Computed values

Q: What does HSE06 give for MgAl2Te4 (R-3m, No. 166)?
A: The computed Eg (direct) is 1.39 eV.

Task: estimate the r2SCAN result for Ra2InPaO6 (Fm-3m, No. 225).
Answer: bulk modulus B 133 GPa